formula & symmetry & method & result \\
\hline
RePbO$_{4}$Cl & No. 12 & hybrid DFT (HSE06) & calculated direct gap E$_{g}$^dir 4.07 eV; calculated band-gap energy (incl. SOC) 3.80 eV; calculated minimum vertical band gap in the presence of SOC 3.84 eV \\
C18H19N & C2 & hybrid DFT (HSE06) & calculated direct gap E$_{g}$^dir 4.18 eV; calculated band-gap energy (incl. SOC) 4.13 eV \\